{"compound": "amorphous In-Zn-O with In:Zn = 2:1", "system": "O atom (bonded to 4 In; 4.00 Å from the defect) at an O vacancy holding two H (charge 0; as two H on metals; the missing O was bonded to 4 In; nearest metals In at 2.1 Å, In at 2.2 Å, In at 2.7 Å, In at 3.0 Å and In at 3.5 Å)", "method": "HSE06 on r2SCAN geometries", "remark": "such values missed their lab check; a learned potential made the glass; the structure isn't a minimum in HSE06", "quadrupole coupling C_Q of ¹⁷O [MHz]": 1.99}
{"compound": "SiO₂ (amorphous, Si-CH₃ coverage 4.1 nm⁻²)", "system": "C atom (in C2H4O; bonded to 3 H and C) of reacted MeCHO (turned into C3H7O (with CH3 from the slab, on Si)), adsorbed at an areal density of 0.69/nm²", "method": "r2SCAN on r2SCAN+rVV10 geometries", "remark": "one small patch, and a learned potential made the glass; other products may be lower", "Bader charge of C (ground state) [e]": 0.05, "Bader charge of C (with the core hole, counting its charge) [e]": -1.09, "adsorbate's gain of Bader electrons with the core hole (which overstates the charge transfer)": 0.22}
{"compound": "Ir", "space_group": "Fm3̄m", "system": "interstitial He atom at a coherent twin interface on the (111) plane", "method": "r2SCAN", "remark": "not checked against measurements", "segregation energy (on the lowest site in the fault, negative if bound) [eV]": -0.123}
{"compound": "the product complex of the gas-phase protolysis Cu(Me-amd) + HI → CuI + HMe-amd", "system": "singlet; HMe-amd: N,N'-dimethylacetamidine, Me-amd: N,N'-dimethylacetamidinate", "method": "ωB97M-V//ωB97X-D3(BJ)", "remark": "not checked against measurements", "enthalpy at 298 K relative to the separated reactants [kJ/mol]": -300.0}
{"compound": "the reaction Co(CO)3(NO)* → Co(CO)3* + NO* on Al/Co-terminated CoAl(110)", "method": "harmonic transition-state theory on r2SCAN+rVV10//rev-vdW-DF2", "remark": "the same calculation in rev-vdW-DF2 missed its lab check on barriers; the program warned about an electronic state; no saddle was found on the path; the slab's lower magnetic state isn't used", "log10 of the forward rate constant in s⁻¹ (200 °C)": 12.3, "log10 of the forward rate constant in s⁻¹ (300 °C)": 12.5, "log10 of the forward rate constant in s⁻¹ (400 °C)": 12.7, "log10 of the backward rate constant in s⁻¹ (300 °C, per site at unit coverages)": 4.9, "log10 of the reaction probability per collision from the gas (300 °C)": 0.0}
{"compound": "gas-phase dissociative ionization e⁻ + PHEt → PEt + H⁺ + 2 e⁻", "method": "ωB97M-V//ωB97X-D3(BJ)", "remark": "not checked against measurements", "thermochemical threshold energy at 0 K [eV]": 16.71}
{"compound": "a-Ga₂O₃", "system": "O atom (bonded to 4 Ga; to 3 Ga without the defect; 3.82 Å from the defect) at interstitial H (charge -1; as a hydroxyl; nearest metals Ga at 2.4 Å, Ga at 2.4 Å, Ga at 2.5 Å, Ga at 2.8 Å and Ga at 3.2 Å)", "method": "LAK on r2SCAN geometries", "remark": "such values missed their lab check; a learned potential made the glass; metals trap two of the electrons, and in HSE06 such forms are almost never as stable as charge +1; includes a lasting rearrangement of the glass", "quadrupole coupling C_Q of ¹⁷O [MHz]": 2.58}
{"compound": "SiI3N(CH3)2 adsorbed on Si-terminated TiSi(210) (axes b < c < a)", "method": "rev-vdW-DF2", "remark": "this method missed its lab check", "adsorption energy (negative if bound) [eV]": -1.37, "formation energy (against CH4(g), NH3(g), SiH4(g), HI(g) and H2(g)) [eV]": -2.03}
{"compound": "the aqueous cleavage of the Si-O bond of SiH3-OH by F⁻", "system": "3 further explicit waters, etchant at 1 mol/L, associative path", "method": "ωB97M-V/SMD//B3LYP-D4", "remark": "this method missed its lab check; rough, as its top isn't a saddle", "Gibbs energy barrier at 25 °C (largest rise from the reactants or any minimum reached first) [kJ/mol]": 82.8, "log10 of the Eyring rate per bond in s⁻¹ (25 °C, 1 mol/L of etchant)": -1.7, "log10 of the second-order Eyring rate constant per bond in L mol⁻¹ s⁻¹ (25 °C, dilute limit)": -1.7}
{"compound": "amorphous Al2O3 with 7.2 OH per nm²", "system": "reaction C3H7Cl2Si* + H* → C3H8 + Cl2Si* at a full inhibitor layer of trichloro(propyl)silane (bound by Si(nPr)Cl3 + H* → SiC3H7Cl2* + HCl; 2.7 per nm²), 1.11 nm² cell", "method": "transition-state theory on optB88-vdW//r2SCAN+rVV10", "remark": "r2SCAN+rVV10 missed its lab check on layers' densities and losses; a lower path may exist; one patch of a glass that a learned potential made; the saddle may be that of another motion; the slab has a lower form; with estimated vibrations", "log10 of the rate constant of the forward reaction in s⁻¹ (250 °C)": -8.6}
{"compound": "ZnInGaO₄", "space_group": "R3m", "system": "substitutional Si on the In site, ordered structure, charge state +1, phonon-carrier scattering neglected, defect concentration 1×10²⁰ cm⁻³, directionally averaged", "method": "PBEsol (partly with r2SCAN force constants) + T-matrix and Boltzmann transport", "remark": "the same calculation in r2SCAN missed its lab check on dopants that give free carriers; the real, disordered material conducts heat much less well", "lattice thermal conductivity at 300 K (with only the defect's mass change) [W/(m K)]": 21.7}
{"compound": "amorphous InGaZnO_x (In/Ga/Zn molar ratio 1/3/2)", "system": "O atom (bonded to 3 Ga; to 1 In and 2 Ga without the defect; 3.38 Å from the defect) at interstitial H (charge -1; as a hydroxyl; nearest metals Zn at 2.4 Å, In at 2.7 Å, In at 2.8 Å, Ga at 2.8 Å and Ga at 3.0 Å)", "method": "HSE06 on r2SCAN geometries", "remark": "such values missed their lab check; a learned potential made the glass; it may ionize in a larger cell; metals trap two of the electrons, and in HSE06 such forms are almost never as stable as charge +1", "quadrupole coupling C_Q of ¹⁷O [MHz]": 4.34}
{"compound": "bixbyite-phase In₂O₃(111) after hydroxylation, with 3.4 OH/nm² in bridging positions", "system": "C atom (in C9H24HfN3; bonded to 3 H and N; C-N 1.46 Å; one of 2 alike) of the adsorbed product of the step O-H* + Hf(NEtMe)4 → O-Hf(NEtMe)3* + HNEtMe, adsorbed at an areal density of 0.56/nm²", "method": "PBEsol ΔSCF on r2SCAN+rVV10 geometries", "remark": "its lab check passed, but had no case like this; the product may have lower forms", "core-level C 1s binding energy (from the vacuum level of the adsorbate-free surface, calibrated to one measured line) [eV]": 289.81}
{"compound": "a-SiC:H with 42 at.% H (modeled as Si₄₀C₄₄H₆₀)", "system": "reaction Si-Si + NH3 → Si-NH2 + H-Si of one molecule with one Si-Si bond, one typical scissile bond of 2.31 Å, first coordination shell of the attacked Si: 1 H, 2 C, 1 Si, of the leaving Si: 2 C, 2 Si at 103°, 113° and 114° from the bond", "method": "r2SCAN+rVV10", "remark": "the glass is a bond-switching model; other bonds change too", "zero-point correction to the transition-state energy (relative to the free gas and the empty glass) [eV]": -0.06}
{"compound": "amorphous In-Ga oxide (In:Ga = 3:1)", "system": "In atom (bonded to 6 O; 2.78 Å from the defect) at an O vacancy holding one H (charge +1; as H on metal; the missing O was bonded to 3 In and 1 Ga; nearest metals Ga at 1.8 Å, In at 2.3 Å, In at 2.4 Å, In at 2.8 Å and In at 3.7 Å)", "method": "LAK on r2SCAN geometries", "remark": "such values missed their lab check, which had only other elements; a learned potential made the glass", "quadrupole coupling C_Q of ¹¹⁵In [MHz]": -347}
{"compound": "ScAl", "space_group": "Pm-3m", "system": "randomly placed Al atoms on Sc sites, 6.1 per 100 lattice sites, or 12% of the Sc sites, atoms at rest, averaged over directions", "method": "LDA + Kubo-Greenwood on PBEsol geometries", "remark": "not checked against measurements; many defects may have changed form on relaxing; a cell changed shape, which a film might not allow", "residual resistivity [μΩ cm]": 121, "residual resistivity per defect concentration [μΩ cm per % of sites]": 20}
{"compound": "monolayer WS₂ on bilayer MoS₂ in the AbA BaB AbA stacking configuration", "system": "anion positions in capital letters, lowest plane first, strained to remove the lattice mismatch", "method": "rev-vdW-DF2", "remark": "not checked against measurements", "lattice constant [Å]": 3.166, "interlayer binding energy (per interface) [meV/Å²]": 22.77, "electrostatic potential step (vacuum above minus below) [mV]": 35.1, "out-of-plane 2D polarization (positive upward) [pC/m]": 0.311}
{"compound": "TaN", "space_group": "P6̄m2", "system": "F interstitial migration, at the energy maximum along the 3D migration pathway, 3 N and 4 Ta around F, host N pushed off regular sites", "method": "r2SCAN", "shortest F-N distance [Å]": 1.90, "shortest F-Ta distance [Å]": 1.98, "distance of F from the nearest ideal N site (a vacated one) [Å]": 1.11, "length of F's hop [Å]": 1.95}
{"compound": "free pair of neutral cadmium and tin atoms", "system": "lowest unrestricted SCF solution located", "method": "scalar-relativistic r2SCAN", "net number of unpaired spins (2.6 Å apart)": 2}
{"compound": "monoclinic (P21/c) ZrO2 with Al on 6.25% of the cation sites, Ce on 3.12% of the cation sites and compensating vacancies on 1.56% of the O sites", "system": "stress-free, one quasi-random Zr29Al2CeO63 cell", "method": "r2SCAN+rVV10", "remark": "not checked against measurements", "energy relative to the polar Pca21 phase [meV per formula unit]": -24.2}
{"compound": "wurtzite AlN", "space_group": "P6₃mc", "system": "substitutional Ce on the Al site, q = +1, defect density 1×10²⁰ cm⁻³, RTA at 300 K, without phonon-carrier scattering", "method": "PBEsol (partly with r2SCAN force constants) + T-matrix and Boltzmann transport", "remark": "the same calculation in r2SCAN missed its lab check on dopants that give free carriers; the defect's scattering is probably a little low", "phonon frequency (below which 50% of the heat is carried) [THz]": 6.8, "phonon mean free path (below which 50% of the heat is carried) [nm]": 49}
{"compound": "ClF₃ adsorbed on fluorinated rutile TiO₂(110) with 5.2 terminal and 5.2 bridging F per nm²", "system": "coverage 0.87 × 10¹⁴ cm⁻², molecular state", "method": "r2SCAN+rVV10", "remark": "the surface is metastable, as it has a lower form", "shortest nonbonded distance from adsorbate Cl to surface F [Å]": 2.63, "largest change in Cl-F bond length on adsorption [Å]": 0.029}
{"compound": "gas-phase ligand exchange Ir(Me-amd)(CO)2 + BH3 → IrH(CO)2 + BH2N(C(CH3)(NCH3))(CH3)", "system": "Me-amd: N,N'-dimethylacetamidinate", "method": "transition-state theory with Eckart tunneling on ωB97M-V//ωB97X-D3(BJ)", "remark": "not checked against measurements; in ωB97M-V at 300 °C it's limited by the products' separation, so only an upper bound; overstated, as the saddle lies below the reactants; the pair may be trapped as a complex", "log10 of the reaction probability per collision (100 °C, high-pressure limit)": -2.7, "log10 of the reaction probability per collision (200 °C, high-pressure limit)": -1.6, "log10 of the reaction probability per collision (300 °C, high-pressure limit)": -1.0, "log10 of the reaction probability per collision (400 °C, high-pressure limit)": -0.6}
{"compound": "wurtzite GaN", "system": "(0001) film at -3% biaxial strain", "method": "r2SCAN+rVV10", "remark": "not checked against measurements", "electromechanical coupling kt² [%]": 0.6}
{"compound": "a 5-atom Ta cluster on monolayer 1T-HfS2", "system": "lowest form found, unreacted with the surface", "method": "r2SCAN+rVV10", "remark": "this method missed its lab check; the program warned about an electronic state", "binding energy per atom against isolated adatoms (positive if bound) [eV]": 0.66, "energy per atom relative to the bulk metal [eV]": 2.46, "binding energy per atom against free atoms (positive if bound) [eV]": 5.84}
{"compound": "interstitial H in amorphous In-Ga-Zn oxide (In:Ga:Zn = 4:2:3)", "system": "168-atom sample no. 6", "method": "HSE06", "remark": "a learned potential made the glass; the activation energy is too high, to judge by measurements", "long-range migration barrier from the deepest site (charge +1) [eV]": 1.17}
{"compound": "interstitial F at the coincidence interface of Si-terminated CoSi2(111) with Ta-terminated WC-type TaN(0001)", "system": "one solute atom per 0.86 nm², matched at 7:12 surface cells, rotated by 10.9°, TaN strained by -2.2% and -2.2%", "method": "RPBE", "remark": "the same calculation in r2SCAN missed its lab check; an idealized interface, with no sites tried inside the TaN; the conductor would break within itself first", "Rice-Wang change in the work of separation per solute atom (negative if embrittling) (solute on the TaN fracture surface) [eV]": -3.24}
{"compound": "Si(100)-(2×1) with one H on each dimer atom and adsorbed HfCl₄", "system": "coverage 0.85 × 10¹⁴ cm⁻², molecular state", "method": "RPBE-D3//r2SCAN+rVV10", "remark": "not checked against measurements", "adsorption energy (negative if bound) [eV]": -0.43}
{"compound": "reaction Ru(dmpd)2(g) → Ru(s) + 17/2 C(s) + 11/2 CH4(g)", "system": "dmpd: 2,4-dimethylpentadienyl", "method": "RPBE//rev-vdW-DF2", "remark": "this method missed its lab check, putting depositions too far uphill", "electronic reaction energy [eV]": -5.35, "reaction free energy with each gas at 1 bar (200 °C) [eV]": -8.43, "reaction free energy with each gas at 1 bar (300 °C) [eV]": -9.01, "reaction free energy with each gas at 1 bar (400 °C) [eV]": -9.56}
{"compound": "beta-Si3N4", "space_group": "P63/m", "system": "interstitial Ta, in its lowest form at each charge", "method": "HSE06", "remark": "the supercell may bias an open shell's anisotropy; not checked against measurements", "lowest principal value of the elastic dipole (positive if it expands the crystal) (charge 0) [eV]": 0.5, "middle principal value of the elastic dipole (positive if it expands the crystal) (charge 0) [eV]": 0.5, "highest principal value of the elastic dipole (positive if it expands the crystal) (charge 0) [eV]": 18.8}
{"compound": "clean (110) surface of RuAl", "system": "C atom (bonded to 3 H and Si; one of 3 alike) of intact adsorbed SiMe3(NMe2), adsorbed at an areal density of 1.00/nm²", "method": "r2SCAN ΔSCF on r2SCAN+rVV10 geometries", "remark": "not checked against measurements; the hole is probably overscreened in this small cell; a charge-transfer final state, so the main line may lie higher", "core-level C 1s binding-energy shift (relative to C bonded to 3 H and Si in gaseous SiMe3(NMe2), after adding the adsorbate-free surface's work function) [eV]": 0.29, "final-state (screening) part of the C 1s shift (relative to C bonded to 3 H and Si in gaseous SiMe3(NMe2), after adding the adsorbate-free surface's work function) [eV]": -1.20}
{"compound": "amorphous InGaZnO_x (In/Ga/Zn molar ratio 1/3/6)", "system": "O atom (bonded to 1 In and 3 Zn; 2.82 Å from the defect) at interstitial H (charge -1; as a hydroxyl; nearest metals Zn at 2.4 Å, Zn at 2.4 Å, Zn at 2.6 Å, Ga at 2.7 Å and Ga at 2.8 Å)", "method": "LAK on r2SCAN geometries", "remark": "such values missed their lab check; a learned potential made the glass; metals trap two of the electrons, and in HSE06 such forms are almost never as stable as charge +1; includes a lasting rearrangement of the glass", "quadrupole coupling C_Q of ¹⁷O [MHz]": -3.28}